Formula & System & Functional & Zero-point correction to the activation barrier (from the adsorbed state) [eV] & Zero-point correction to the transition-state energy (relative to the separated reactants) [eV] & Zero-point correction to the adsorption energy before reaction [eV] & Zero-point correction to the reaction energy (from the separated reactants to the product) [eV] \\
\hline
β-Si$_{3}$N$_{4}$(0001) with a mixed termination of 6.0 NH$_{2}$ nm⁻² and 6.0 NH nm⁻² & etch step (*N)2(*NH)SnF + H2O(g) → (*N)2SnF(OH)···*NH2 (H2O adding across the Sn-N back bond (to *NH); Sn in place of the reacting Si atom), simulation box with 1.50 nm² in-plane area & r²SCAN+rVV10 & -0.11 & 0.02 & 0.13 & 0.14 \\